With HSE06 on r²SCAN geometries, we obtain for an H atom (of a hydroxyl; nearest O at 0.983 and 2.11 Å; its O has Ga at 2.00 Å (which has 4 O), Zn at 2.04 Å (4 O), Zn at 2.10 Å (4 O)) at interstitial H (charge +1; as a hydroxyl; nearest metals Ga at 2.4 Å, Zn at 2.4 Å, Zn at 2.6 Å, Zn at 2.9 Å and Zn at 3.2 Å) in InGaZnO4 (amorphous, quench rate = 270 K/ps) (remark: such values missed their lab check, which had only other elements; a learned potential made the glass) a quadrupole coupling C_Q of ²H of 0.246 MHz and a field-gradient asymmetry η of 0.08.